Computed values

At the r²SCAN ΔSCF on r²SCAN+rVV10 geometries level, a C atom (in C8H20N2OTa; bonded to 3 H and C; C-C 1.52 Å; one of 2 alike) of the adsorbed product of the step O-Ta(NtBu)(NEt2)2* + H2O → O-Ta(NtBu)(NEt2)(OH)* + HNEt2 (earlier: Ta(NtBu)(NEt2)3 binds at O-H and loses NEt2 as HNEt2) on monoclinic HfO2(-111) hydroxylated to 2.3 bridged and 2.3 terminal OH groups/nm² (0.76 nm⁻² coverage) (remark: its lab check passed, but had no case like this; the product may have lower forms) shows an EB(C 1s) (adsorbate-free surface E_vac = 0, calibrated to one experimental line) of 290.22 eV.